Relaxed structures from a DFT study of the etch step (*O)3SiF + Cl2(g) → (*O)2SiClF + *OCl (Cl2 breaking the Si-O back bond) on amorphous SiO2 with 4.1 OH per nm²

They can include metastable forms, forms that only their symmetry keeps from distorting, and reference structures, such as a clean host or a free molecule. Many lattices were held, and may come from another functional. Learned potentials proposed many of the starting structures, and made any amorphous part.

A slab (1 F, 11 H, 59 O and 29 Si atoms), relaxed in r2SCAN+rVV10 with the first 34 atoms held:
100
Lattice="12.0481 0 0 -0.1842 12.0409 0 0 0 27.5" pbc="T T F"
H 6.495 8.504 6
H 1.397 2.37 6.221
H 5.891 4.253 6.189
H 11.44 11.547 6.235
O 0.269 11.591 6.618
O 0.771 2.226 6.933
O 8.161 3.645 7.092
H 10.633 4.226 7.212
Si 6.606 3.958 7.436
Si 6.571 8.685 7.449
Si 0.771 0.764 7.654
O 7.192 10.182 7.743
H 2.94 4.14 7.884
Si 9.444 3.98 8.027
O 5.941 2.668 8.148
O 7.549 7.546 8.092
O 5.076 8.57 8.086
O 2.237 0.405 8.21
O 6.488 5.182 8.481
O 9.145 0.083 8.704
O 11.695 0.874 8.784
O 9.067 5.368 8.81
O 3.884 10.753 8.875
O 9.703 2.679 8.951
Si 7.654 6.183 8.968
Si 7.948 10.878 9
Si 3.326 0.06 9.347
Si 10.2 1.178 9.301
Si 4.285 9.267 9.312
O 8.806 9.659 9.647
O 2.968 8.441 9.835
O 6.863 11.426 10.101
O 5.329 9.28 10.562
O 2.308 11.819 10.685
Si 3.013 4.294 9.33
O 3.001 5.891 9.462
O 4.472 1.165 9.661
Si 5.366 2.517 9.671
O 4.385 3.751 9.989
O 1.807 3.59 10.156
O 7.323 6.42 10.537
Si 2.85 7.021 10.575
O 6.53 2.627 10.813
O 10.351 1.091 10.902
Si 9.202 9.475 11.214
O 1.408 6.795 11.29
O 10.691 9.994 11.491
O 11.731 3.276 11.553
O 4.136 7.027 11.577
Si 1.3 3.31 11.673
O 9.005 7.962 11.716
Si 7.11 11.49 11.704
O 9.047 3.18 11.773
Si 10.455 2.358 11.916
Si 4.96 8.402 11.911
O 7.965 0.862 12.036
Si 7.613 2.436 12.011
Si 7.656 7.088 11.964
Si 2.017 0.285 12.144
O 8.185 10.363 12.104
O 1.956 1.918 12.22
O 0.34 11.786 12.377
O 6.408 8.001 12.49
O 1.694 4.574 12.647
O 5.866 11.315 12.723
Si 1.185 6.12 12.754
O 3.962 9.255 12.847
Si 11.434 10.573 12.804
O 7.942 6.056 13.171
O 0.243 9.311 13.345
O 2.778 11.629 13.267
O 10.727 1.819 13.405
O 11.712 6.144 13.353
O 7.148 2.763 13.527
O 1.967 7.17 13.731
O 10.368 11.207 13.874
Si 3.38 10.283 13.956
Si 1.186 8.466 14.365
Si 5.962 11.276 14.376
Si 10.314 0.686 14.473
H 8.027 10.42 14.479
Si 8.234 6.476 14.725
O 8.755 0.919 14.812
Si 11.203 6.653 14.819
O 9.702 7.199 14.756
O 6.234 0.729 14.942
Si 7.399 1.845 14.874
O 2.288 9.512 14.885
O 7.149 10.264 14.852
O 4.586 10.67 14.938
H 7.036 8.363 15.133
O 7.115 7.422 15.365
O 0.147 7.792 15.423
O 8.339 5.119 15.622
O 11.275 0.919 15.751
F 11.217 5.405 15.803
H 9.194 4.966 16.041
H 7.519 3.695 16.063
O 7.332 2.745 16.188
H 11.139 0.405 16.549

A slab (2 Cl, 1 F, 11 H, 59 O and 29 Si atoms), relaxed in r2SCAN+rVV10 with the first 34 atoms held:
102
Lattice="12.0481 0 0 -0.1842 12.0409 0 0 0 27.5" pbc="T T F"
H 6.495 8.504 6
H 1.397 2.37 6.221
H 5.891 4.253 6.189
H 11.44 11.547 6.235
O 0.269 11.591 6.618
O 0.771 2.226 6.933
O 8.161 3.645 7.092
H 10.633 4.226 7.212
Si 6.606 3.958 7.436
Si 6.571 8.685 7.449
Si 0.771 0.764 7.654
O 7.192 10.182 7.743
H 2.94 4.14 7.884
Si 9.444 3.98 8.027
O 5.941 2.668 8.148
O 7.549 7.546 8.092
O 5.076 8.57 8.086
O 2.237 0.405 8.21
O 6.488 5.182 8.481
O 9.145 0.083 8.704
O 11.695 0.874 8.784
O 9.067 5.368 8.81
O 3.884 10.753 8.875
O 9.703 2.679 8.951
Si 7.654 6.183 8.968
Si 7.948 10.878 9
Si 3.326 0.06 9.347
Si 10.2 1.178 9.301
Si 4.285 9.267 9.312
O 8.806 9.659 9.647
O 2.968 8.441 9.835
O 6.863 11.426 10.101
O 5.329 9.28 10.562
O 2.308 11.819 10.685
Si 3.013 4.296 9.331
O 3.003 5.892 9.468
O 4.472 1.165 9.664
Si 5.366 2.517 9.67
O 4.384 3.75 9.99
O 1.806 3.594 10.16
O 7.32 6.418 10.538
Si 2.85 7.023 10.58
O 6.531 2.628 10.808
O 10.355 1.095 10.903
Si 9.206 9.471 11.21
O 1.41 6.794 11.298
O 10.703 9.978 11.47
O 11.731 3.281 11.563
O 4.133 7.032 11.586
Si 1.3 3.314 11.677
O 9.006 7.958 11.713
Si 7.118 11.486 11.708
O 9.047 3.183 11.774
Si 10.455 2.362 11.917
Si 4.96 8.407 11.913
O 7.968 0.864 12.034
Si 7.614 2.436 12.005
Si 7.654 7.09 11.963
Si 2.02 0.288 12.142
O 8.198 10.364 12.099
O 1.954 1.92 12.224
O 0.346 11.783 12.368
O 6.409 8.008 12.488
O 1.693 4.574 12.656
O 5.884 11.315 12.741
Si 1.186 6.123 12.764
O 3.966 9.266 12.847
Si 11.444 10.561 12.781
O 7.932 6.062 13.176
O 0.252 9.304 13.333
O 2.782 11.641 13.269
O 10.721 1.822 13.411
O 11.714 6.143 13.365
O 7.144 2.767 13.519
O 1.97 7.171 13.741
O 10.369 11.203 13.832
Si 3.382 10.292 13.956
Si 10.303 0.656 14.447
Si 1.189 8.472 14.368
Si 5.965 11.289 14.394
Si 8.223 6.518 14.721
O 9.697 7.227 14.733
O 8.753 0.921 14.804
Si 11.193 6.674 14.82
H 8.058 10.539 14.772
Si 7.403 1.857 14.866
O 2.29 9.52 14.881
O 7.138 10.282 14.909
O 4.585 10.681 14.94
O 6.234 0.748 14.953
H 7.065 8.429 15.145
O 7.107 7.476 15.342
O 0.146 7.8 15.424
O 8.324 5.17 15.637
O 11.241 0.685 15.771
F 11.189 5.433 15.818
H 7.544 3.724 16.03
H 9.15 5.078 16.125
O 7.389 2.77 16.174
H 11.148 1.411 16.393
Cl 10.209 10.343 17.017
Cl 9.487 8.689 17.872

A slab (2 Cl, 1 F, 11 H, 59 O and 29 Si atoms), relaxed in r2SCAN+rVV10 with the first 34 atoms held:
102
Lattice="12.0481 0 0 -0.1842 12.0409 0 0 0 27.5" pbc="T T F"
H 6.495 8.504 6
H 1.397 2.37 6.221
H 5.891 4.253 6.189
H 11.44 11.547 6.235
O 0.269 11.591 6.618
O 0.771 2.226 6.933
O 8.161 3.645 7.092
H 10.633 4.226 7.212
Si 6.606 3.958 7.436
Si 6.571 8.685 7.449
Si 0.771 0.764 7.654
O 7.192 10.182 7.743
H 2.94 4.14 7.884
Si 9.444 3.98 8.027
O 5.941 2.668 8.148
O 7.549 7.546 8.092
O 5.076 8.57 8.086
O 2.237 0.405 8.21
O 6.488 5.182 8.481
O 9.145 0.083 8.704
O 11.695 0.874 8.784
O 9.067 5.368 8.81
O 3.884 10.753 8.875
O 9.703 2.679 8.951
Si 7.654 6.183 8.968
Si 7.948 10.878 9
Si 3.326 0.06 9.347
Si 10.2 1.178 9.301
Si 4.285 9.267 9.312
O 8.806 9.659 9.647
O 2.968 8.441 9.835
O 6.863 11.426 10.101
O 5.329 9.28 10.562
O 2.308 11.819 10.685
Si 2.991 4.287 9.339
O 2.902 5.876 9.53
O 4.462 1.175 9.663
Si 5.356 2.527 9.666
O 4.383 3.771 9.978
O 1.812 3.521 10.151
O 7.337 6.418 10.547
Si 2.838 7.038 10.619
O 6.518 2.637 10.802
O 10.364 1.072 10.896
Si 9.206 9.482 11.217
O 1.437 6.893 11.425
O 11.719 3.285 11.542
O 10.697 9.982 11.525
O 4.156 7.022 11.578
O 9.051 3.167 11.714
Si 1.286 3.289 11.67
O 9.018 7.966 11.722
Si 7.112 11.497 11.705
Si 10.454 2.349 11.899
Si 4.977 8.401 11.904
O 7.962 0.873 12.029
Si 7.616 2.447 11.983
Si 7.667 7.102 11.971
O 8.183 10.368 12.097
Si 2.025 0.255 12.157
O 1.89 1.883 12.24
O 6.42 8.018 12.49
O 0.416 11.631 12.476
O 1.701 4.568 12.621
O 5.865 11.35 12.726
Si 1.091 6.082 12.792
O 3.978 9.247 12.835
Si 11.401 10.504 12.886
O 11.551 5.924 13.124
O 7.934 6.112 13.217
O 2.878 11.68 13.24
O 10.767 1.765 13.36
O 7.162 2.813 13.492
O 0.025 9.182 13.54
Si 3.412 10.304 13.919
O 10.34 11.206 13.907
O 1.662 7.054 13.975
F 9.905 4.153 14.115
Si 5.955 11.372 14.379
Si 10.32 0.687 14.467
Si 10.778 5.43 14.456
Si 1.097 8.482 14.526
O 8.752 0.94 14.768
Si 7.429 1.911 14.842
Si 8.13 6.538 14.79
O 2.277 9.545 14.774
H 8.081 10.872 14.792
O 6.215 0.837 14.926
O 7.211 10.463 14.886
O 4.611 10.682 14.924
O 9.752 6.525 15.019
H 7.422 8.806 14.992
O 7.448 7.877 15.296
O 7.441 5.397 15.743
O 11.232 0.789 15.795
Cl 0.038 4.803 15.866
O 0.374 8.051 15.945
H 7.513 3.79 16.014
O 7.51 2.817 16.148
H 11.238 1.618 16.282
H 6.769 5.774 16.321
Cl 11.629 9.356 16.678

A slab (2 Cl, 1 F, 11 H, 59 O and 29 Si atoms), relaxed in r2SCAN+rVV10 with the first 34 atoms held:
102
Lattice="12.0481 0 0 -0.1842 12.0409 0 0 0 27.5" pbc="T T F"
H 6.495 8.504 6
H 1.397 2.37 6.221
H 5.891 4.253 6.189
H 11.44 11.547 6.235
O 0.269 11.591 6.618
O 0.771 2.226 6.933
O 8.161 3.645 7.092
H 10.633 4.226 7.212
Si 6.606 3.958 7.436
Si 6.571 8.685 7.449
Si 0.771 0.764 7.654
O 7.192 10.182 7.743
H 2.94 4.14 7.884
Si 9.444 3.98 8.027
O 5.941 2.668 8.148
O 7.549 7.546 8.092
O 5.076 8.57 8.086
O 2.237 0.405 8.21
O 6.488 5.182 8.481
O 9.145 0.083 8.704
O 11.695 0.874 8.784
O 9.067 5.368 8.81
O 3.884 10.753 8.875
O 9.703 2.679 8.951
Si 7.654 6.183 8.968
Si 7.948 10.878 9
Si 3.326 0.06 9.347
Si 10.2 1.178 9.301
Si 4.285 9.267 9.312
O 8.806 9.659 9.647
O 2.968 8.441 9.835
O 6.863 11.426 10.101
O 5.329 9.28 10.562
O 2.308 11.819 10.685
Si 3.012 4.293 9.328
O 3.002 5.889 9.461
O 4.472 1.166 9.664
Si 5.364 2.519 9.67
O 4.383 3.752 9.989
O 1.806 3.575 10.144
O 7.342 6.42 10.545
Si 2.844 7.02 10.572
O 6.528 2.644 10.81
O 10.358 1.092 10.901
Si 9.195 9.489 11.217
O 1.398 6.785 11.276
O 10.685 10.008 11.482
O 11.744 3.267 11.565
O 4.126 7.029 11.581
O 9.06 3.195 11.745
Si 1.313 3.3 11.666
O 9.012 7.977 11.734
Si 7.106 11.504 11.707
Si 10.458 2.361 11.911
Si 4.956 8.401 11.91
O 7.974 0.877 12.009
Si 7.628 2.449 11.989
Si 7.666 7.098 11.971
Si 2.015 0.281 12.14
O 8.172 10.371 12.104
O 1.969 1.913 12.222
O 0.333 11.795 12.354
O 6.403 7.996 12.485
O 1.722 4.565 12.627
Si 1.179 6.1 12.737
O 5.854 11.377 12.73
Si 11.454 10.563 12.789
O 3.975 9.26 12.858
O 7.962 6.093 13.201
O 11.707 6.083 13.336
O 0.263 9.299 13.311
O 2.753 11.614 13.271
O 10.69 1.824 13.409
O 7.193 2.779 13.516
O 1.947 7.151 13.719
O 10.422 11.188 13.888
Si 3.359 10.271 13.963
Si 1.157 8.438 14.36
Si 5.917 11.369 14.385
Si 10.323 0.652 14.46
O 8.735 0.809 14.745
Si 7.463 1.851 14.848
Si 8.151 6.504 14.772
Si 11.305 6.44 14.884
O 2.275 9.478 14.883
O 7.146 10.418 14.888
O 4.558 10.718 14.934
H 8.004 10.863 14.881
O 6.211 0.825 14.958
O 9.736 6.647 15.04
H 7.341 8.741 14.962
O 7.338 7.802 15.246
O 0.081 7.76 15.381
O 7.553 5.329 15.735
O 11.218 0.775 15.796
F 11.743 5.224 15.792
H 7.666 3.724 16.025
O 7.651 2.75 16.148
H 6.709 5.584 16.135
Cl 4.883 7.242 16.066
H 11.165 1.579 16.318
Cl 3.119 6.641 16.812

A slab (2 Cl, 1 F, 11 H, 59 O and 29 Si atoms), relaxed in r2SCAN+rVV10 with the first 34 atoms held:
102
Lattice="12.0481 0 0 -0.1842 12.0409 0 0 0 27.5" pbc="T T F"
H 6.495 8.504 6
H 1.397 2.37 6.221
H 5.891 4.253 6.189
H 11.44 11.547 6.235
O 0.269 11.591 6.618
O 0.771 2.226 6.933
O 8.161 3.645 7.092
H 10.633 4.226 7.212
Si 6.606 3.958 7.436
Si 6.571 8.685 7.449
Si 0.771 0.764 7.654
O 7.192 10.182 7.743
H 2.94 4.14 7.884
Si 9.444 3.98 8.027
O 5.941 2.668 8.148
O 7.549 7.546 8.092
O 5.076 8.57 8.086
O 2.237 0.405 8.21
O 6.488 5.182 8.481
O 9.145 0.083 8.704
O 11.695 0.874 8.784
O 9.067 5.368 8.81
O 3.884 10.753 8.875
O 9.703 2.679 8.951
Si 7.654 6.183 8.968
Si 7.948 10.878 9
Si 3.326 0.06 9.347
Si 10.2 1.178 9.301
Si 4.285 9.267 9.312
O 8.806 9.659 9.647
O 2.968 8.441 9.835
O 6.863 11.426 10.101
O 5.329 9.28 10.562
O 2.308 11.819 10.685
Si 2.987 4.286 9.34
O 2.897 5.875 9.532
O 4.461 1.175 9.663
Si 5.354 2.528 9.665
O 4.38 3.771 9.977
O 1.81 3.521 10.155
O 7.335 6.417 10.546
Si 2.838 7.039 10.62
O 6.515 2.641 10.803
O 10.368 1.073 10.896
Si 9.206 9.481 11.219
O 1.438 6.9 11.428
O 11.716 3.292 11.546
O 10.697 9.978 11.538
O 4.157 7.022 11.578
O 9.05 3.168 11.712
Si 1.283 3.292 11.674
O 9.015 7.965 11.722
Si 7.115 11.5 11.704
Si 10.454 2.35 11.899
Si 4.978 8.4 11.903
O 7.964 0.877 12.021
Si 7.614 2.45 11.981
Si 7.664 7.1 11.97
O 8.187 10.372 12.097
Si 2.028 0.252 12.16
O 1.876 1.879 12.242
O 6.421 8.021 12.488
O 0.435 11.599 12.494
O 1.703 4.573 12.623
O 5.871 11.353 12.729
Si 1.099 6.091 12.797
O 3.983 9.251 12.831
Si 11.401 10.49 12.903
O 11.557 5.934 13.122
O 7.92 6.107 13.216
O 2.899 11.693 13.236
O 10.768 1.76 13.357
O 7.16 2.811 13.492
O -0.009 9.154 13.569
Si 3.422 10.312 13.911
O 10.358 11.206 13.929
O 1.668 7.065 13.98
F 9.902 4.16 14.095
Si 10.772 5.437 14.444
Si 5.961 11.372 14.382
Si 10.322 0.691 14.472
Si 1.099 8.491 14.539
O 8.75 0.932 14.757
Si 7.433 1.909 14.841
Si 8.124 6.537 14.787
O 2.277 9.56 14.755
H 8.082 10.88 14.814
O 6.218 0.836 14.932
O 7.215 10.46 14.888
O 4.618 10.68 14.924
O 9.747 6.535 15.001
H 7.416 8.8 14.997
O 7.434 7.87 15.298
O 7.451 5.392 15.747
O 11.221 0.821 15.805
Cl 0.019 4.815 15.868
H 7.531 3.788 16.011
O 0.285 8.256 15.957
O 7.532 2.815 16.145
H 11.123 1.609 16.346
H 6.834 5.776 16.379
Cl 1.301 7.802 17.23

A slab (2 Cl, 1 F, 11 H, 59 O and 29 Si atoms), relaxed in r2SCAN+rVV10 with the first 34 atoms held:
102
Lattice="12.0481 0 0 -0.1842 12.0409 0 0 0 27.5" pbc="T T F"
H 6.495 8.504 6
H 1.397 2.37 6.221
H 5.891 4.253 6.189
H 11.44 11.547 6.235
O 0.269 11.591 6.618
O 0.771 2.226 6.933
O 8.161 3.645 7.092
H 10.633 4.226 7.212
Si 6.606 3.958 7.436
Si 6.571 8.685 7.449
Si 0.771 0.764 7.654
O 7.192 10.182 7.743
H 2.94 4.14 7.884
Si 9.444 3.98 8.027
O 5.941 2.668 8.148
O 7.549 7.546 8.092
O 5.076 8.57 8.086
O 2.237 0.405 8.21
O 6.488 5.182 8.481
O 9.145 0.083 8.704
O 11.695 0.874 8.784
O 9.067 5.368 8.81
O 3.884 10.753 8.875
O 9.703 2.679 8.951
Si 7.654 6.183 8.968
Si 7.948 10.878 9
Si 3.326 0.06 9.347
Si 10.2 1.178 9.301
Si 4.285 9.267 9.312
O 8.806 9.659 9.647
O 2.968 8.441 9.835
O 6.863 11.426 10.101
O 5.329 9.28 10.562
O 2.308 11.819 10.685
Si 3.013 4.294 9.331
O 3 5.891 9.464
O 4.472 1.165 9.661
Si 5.366 2.517 9.67
O 4.386 3.751 9.989
O 1.808 3.586 10.157
O 7.322 6.418 10.537
Si 2.848 7.021 10.576
O 6.529 2.623 10.813
O 10.35 1.089 10.902
Si 9.206 9.474 11.212
O 1.406 6.793 11.291
O 10.698 9.987 11.485
O 11.732 3.272 11.557
O 4.135 7.028 11.578
Si 1.301 3.308 11.674
O 9.007 7.96 11.713
Si 7.113 11.488 11.704
O 9.049 3.179 11.767
Si 10.455 2.355 11.918
Si 4.959 8.403 11.911
O 7.963 0.861 12.049
Si 7.616 2.436 12.007
Si 7.656 7.09 11.962
Si 2.019 0.283 12.145
O 8.191 10.363 12.101
O 1.957 1.916 12.223
O 0.344 11.782 12.379
O 6.409 8.005 12.487
O 1.695 4.572 12.647
O 5.869 11.313 12.723
Si 1.184 6.119 12.757
O 3.965 9.257 12.849
Si 11.436 10.567 12.802
O 7.939 6.063 13.174
O 0.242 9.306 13.35
O 2.783 11.63 13.268
O 10.716 1.817 13.408
O 11.713 6.135 13.359
O 7.155 2.771 13.526
O 1.967 7.17 13.731
O 10.359 11.206 13.854
Si 3.381 10.283 13.959
Si 1.185 8.464 14.371
Si 5.968 11.276 14.375
Si 10.333 0.669 14.482
H 8.051 10.451 14.529
Si 8.225 6.499 14.724
Si 11.207 6.64 14.829
O 9.706 7.188 14.769
O 6.251 0.732 14.938
O 8.783 0.957 14.852
Si 7.413 1.846 14.862
O 2.292 9.509 14.885
O 7.16 10.274 14.857
O 4.592 10.673 14.937
H 7.063 8.414 15.131
O 7.12 7.468 15.35
O 0.151 7.78 15.427
O 8.281 5.136 15.616
O 11.312 0.705 15.759
F 11.225 5.392 15.811
H 7.453 3.74 15.989
O 7.328 2.782 16.17
H 9.071 5.002 16.156
H 11.231 1.42 16.397
Cl 9.49 2.892 17.601
Cl 11.252 3.084 18.565

A slab (2 Cl, 1 F, 11 H, 59 O and 29 Si atoms), relaxed in r2SCAN+rVV10 with the first 34 atoms held:
102
Lattice="12.0481 0 0 -0.1842 12.0409 0 0 0 27.5" pbc="T T F"
H 6.495 8.504 6
H 1.397 2.37 6.221
H 5.891 4.253 6.189
H 11.44 11.547 6.235
O 0.269 11.591 6.618
O 0.771 2.226 6.933
O 8.161 3.645 7.092
H 10.633 4.226 7.212
Si 6.606 3.958 7.436
Si 6.571 8.685 7.449
Si 0.771 0.764 7.654
O 7.192 10.182 7.743
H 2.94 4.14 7.884
Si 9.444 3.98 8.027
O 5.941 2.668 8.148
O 7.549 7.546 8.092
O 5.076 8.57 8.086
O 2.237 0.405 8.21
O 6.488 5.182 8.481
O 9.145 0.083 8.704
O 11.695 0.874 8.784
O 9.067 5.368 8.81
O 3.884 10.753 8.875
O 9.703 2.679 8.951
Si 7.654 6.183 8.968
Si 7.948 10.878 9
Si 3.326 0.06 9.347
Si 10.2 1.178 9.301
Si 4.285 9.267 9.312
O 8.806 9.659 9.647
O 2.968 8.441 9.835
O 6.863 11.426 10.101
O 5.329 9.28 10.562
O 2.308 11.819 10.685
Si 3.012 4.294 9.329
O 2.996 5.89 9.467
O 4.471 1.166 9.662
Si 5.364 2.519 9.669
O 4.385 3.754 9.988
O 1.809 3.577 10.15
O 7.339 6.411 10.545
Si 2.842 7.022 10.577
O 6.529 2.636 10.809
O 10.353 1.087 10.901
Si 9.197 9.479 11.216
O 1.399 6.795 11.288
O 10.691 9.988 11.48
O 11.74 3.266 11.557
O 4.127 7.031 11.582
O 9.06 3.19 11.741
Si 1.308 3.303 11.67
O 9.006 7.967 11.732
Si 7.109 11.497 11.706
Si 10.459 2.356 11.911
Si 4.956 8.403 11.91
O 7.968 0.872 12.028
Si 7.629 2.447 11.989
Si 7.658 7.091 11.972
Si 2.013 0.282 12.141
O 8.179 10.368 12.101
O 1.965 1.914 12.224
O 0.332 11.792 12.353
O 6.405 8.003 12.479
O 1.705 4.57 12.636
Si 1.173 6.11 12.748
O 5.858 11.358 12.727
Si 11.447 10.562 12.786
O 3.975 9.261 12.86
O 7.93 6.087 13.211
O 11.7 6.116 13.343
O 0.266 9.308 13.322
O 2.755 11.616 13.27
O 10.697 1.821 13.407
O 7.197 2.79 13.515
O 1.954 7.152 13.734
O 10.392 11.193 13.86
Si 3.365 10.276 13.964
Si 1.166 8.447 14.366
Si 5.93 11.355 14.379
Si 10.338 0.655 14.468
O 8.762 0.866 14.797
Si 7.455 1.855 14.842
Si 8.132 6.563 14.763
H 8.039 10.775 14.792
O 6.221 0.816 14.938
Si 11.253 6.517 14.869
O 9.708 6.891 14.936
O 2.286 9.483 14.889
O 7.153 10.404 14.89
O 4.569 10.715 14.935
H 7.239 8.709 15.039
O 7.214 7.761 15.277
O 0.107 7.771 15.4
O 11.275 0.727 15.772
O 7.687 5.339 15.76
F 11.528 5.273 15.798
H 7.594 3.762 15.954
O 7.541 2.793 16.14
H 11.131 1.448 16.394
H 7.175 5.68 16.502
Cl 9.71 3.023 17.585
Cl 11.415 3.307 18.614

A slab (2 Cl, 1 F, 11 H, 59 O and 29 Si atoms), relaxed in r2SCAN+rVV10 with the first 34 atoms held:
102
Lattice="12.0481 0 0 -0.1842 12.0409 0 0 0 27.5" pbc="T T F"
H 6.495 8.504 6
H 1.397 2.37 6.221
H 5.891 4.253 6.189
H 11.44 11.547 6.235
O 0.269 11.591 6.618
O 0.771 2.226 6.933
O 8.161 3.645 7.092
H 10.633 4.226 7.212
Si 6.606 3.958 7.436
Si 6.571 8.685 7.449
Si 0.771 0.764 7.654
O 7.192 10.182 7.743
H 2.94 4.14 7.884
Si 9.444 3.98 8.027
O 5.941 2.668 8.148
O 7.549 7.546 8.092
O 5.076 8.57 8.086
O 2.237 0.405 8.21
O 6.488 5.182 8.481
O 9.145 0.083 8.704
O 11.695 0.874 8.784
O 9.067 5.368 8.81
O 3.884 10.753 8.875
O 9.703 2.679 8.951
Si 7.654 6.183 8.968
Si 7.948 10.878 9
Si 3.326 0.06 9.347
Si 10.2 1.178 9.301
Si 4.285 9.267 9.312
O 8.806 9.659 9.647
O 2.968 8.441 9.835
O 6.863 11.426 10.101
O 5.329 9.28 10.562
O 2.308 11.819 10.685
Si 3.009 4.292 9.33
O 2.985 5.888 9.472
O 4.472 1.166 9.661
Si 5.364 2.519 9.671
O 4.384 3.753 9.987
O 1.804 3.572 10.144
O 7.323 6.419 10.537
Si 2.842 7.024 10.581
O 6.528 2.628 10.813
O 10.352 1.092 10.902
Si 9.203 9.476 11.213
O 1.403 6.807 11.303
O 10.692 9.996 11.492
O 11.733 3.278 11.555
O 4.133 7.028 11.578
Si 1.303 3.308 11.666
O 9.006 7.963 11.715
Si 7.111 11.492 11.704
O 9.047 3.183 11.77
Si 10.456 2.363 11.911
Si 4.96 8.402 11.91
O 7.967 0.864 12.037
Si 7.613 2.438 12.01
Si 7.657 7.088 11.963
Si 2.021 0.286 12.145
O 8.187 10.366 12.104
O 1.959 1.917 12.216
O 0.345 11.786 12.386
O 6.408 8.001 12.49
O 1.71 4.577 12.621
O 5.869 11.319 12.724
Si 1.196 6.117 12.766
O 3.966 9.258 12.848
Si 11.436 10.571 12.806
O 7.945 6.056 13.17
O 2.785 11.633 13.267
O 10.723 1.817 13.399
O 11.731 6.12 13.386
O 0.239 9.308 13.352
O 7.15 2.765 13.526
O 1.977 7.18 13.732
O 10.365 11.209 13.872
Si 3.384 10.286 13.957
Si 1.19 8.469 14.369
Si 5.965 11.279 14.377
Si 10.303 0.686 14.462
H 8.028 10.413 14.461
Si 8.244 6.481 14.721
O 9.71 7.21 14.743
O 8.753 0.925 14.825
Si 11.209 6.656 14.838
O 6.233 0.733 14.943
Si 7.394 1.852 14.875
O 2.291 9.518 14.885
O 7.155 10.271 14.852
O 4.591 10.671 14.94
H 7.046 8.366 15.136
O 7.123 7.425 15.363
O 0.156 7.794 15.432
O 8.353 5.123 15.617
O 11.276 0.917 15.739
Cl 1.124 2.901 15.717
Cl 2.384 4.448 15.839
F 11.183 5.433 15.852
H 9.207 4.983 16.045
H 7.527 3.703 16.061
O 7.333 2.755 16.188
H 11.037 0.577 16.604

A slab (2 Cl, 1 F, 11 H, 59 O and 29 Si atoms), relaxed in r2SCAN+rVV10 with the first 34 atoms held:
102
Lattice="12.0481 0 0 -0.1842 12.0409 0 0 0 27.5" pbc="T T F"
H 6.495 8.504 6
H 1.397 2.37 6.221
H 5.891 4.253 6.189
H 11.44 11.547 6.235
O 0.269 11.591 6.618
O 0.771 2.226 6.933
O 8.161 3.645 7.092
H 10.633 4.226 7.212
Si 6.606 3.958 7.436
Si 6.571 8.685 7.449
Si 0.771 0.764 7.654
O 7.192 10.182 7.743
H 2.94 4.14 7.884
Si 9.444 3.98 8.027
O 5.941 2.668 8.148
O 7.549 7.546 8.092
O 5.076 8.57 8.086
O 2.237 0.405 8.21
O 6.488 5.182 8.481
O 9.145 0.083 8.704
O 11.695 0.874 8.784
O 9.067 5.368 8.81
O 3.884 10.753 8.875
O 9.703 2.679 8.951
Si 7.654 6.183 8.968
Si 7.948 10.878 9
Si 3.326 0.06 9.347
Si 10.2 1.178 9.301
Si 4.285 9.267 9.312
O 8.806 9.659 9.647
O 2.968 8.441 9.835
O 6.863 11.426 10.101
O 5.329 9.28 10.562
O 2.308 11.819 10.685
Si 3.013 4.294 9.331
O 3.005 5.891 9.462
O 4.473 1.164 9.66
Si 5.368 2.516 9.672
O 4.385 3.75 9.989
O 1.806 3.593 10.157
O 7.319 6.421 10.536
Si 2.85 7.021 10.574
O 6.531 2.625 10.814
O 10.35 1.092 10.902
Si 9.202 9.472 11.212
O 1.409 6.795 11.289
O 10.692 9.989 11.479
O 11.729 3.275 11.555
O 4.135 7.028 11.579
Si 1.297 3.311 11.674
O 9.003 7.96 11.718
Si 7.111 11.492 11.702
O 9.047 3.178 11.781
Si 10.455 2.355 11.924
Si 4.959 8.403 11.911
O 7.968 0.86 12.036
Si 7.612 2.434 12.016
Si 7.654 7.085 11.964
Si 2.017 0.288 12.143
O 8.181 10.358 12.106
O 1.957 1.92 12.219
O 0.341 11.786 12.368
O 6.407 8.001 12.494
O 1.692 4.576 12.648
O 5.865 11.318 12.719
Si 1.184 6.122 12.754
O 3.963 9.256 12.85
Si 11.433 10.573 12.793
O 7.939 6.049 13.167
O 11.709 6.149 13.35
O 0.244 9.312 13.335
O 2.778 11.632 13.267
O 10.733 1.816 13.41
O 7.136 2.755 13.529
O 1.963 7.174 13.731
O 10.357 11.204 13.848
Si 3.376 10.285 13.956
H 7.977 10.329 14.31
Si 1.181 8.471 14.362
Si 5.958 11.276 14.37
Si 10.323 0.675 14.477
Si 8.235 6.457 14.723
O 9.695 7.196 14.749
O 8.766 0.94 14.81
Si 11.199 6.658 14.816
O 7.155 10.25 14.817
Si 7.403 1.844 14.88
O 2.283 9.516 14.885
O 4.585 10.669 14.938
O 6.246 0.716 14.954
H 6.998 8.316 15.113
O 7.105 7.387 15.372
O 0.139 7.798 15.419
O 8.355 5.099 15.614
O 11.298 0.872 15.745
F 11.218 5.411 15.801
H 9.215 4.944 16.022
H 7.516 3.691 16.073
O 7.312 2.745 16.192
H 11.358 0.178 16.409
Cl 9.089 10.166 16.852
Cl 10.842 10.219 17.809
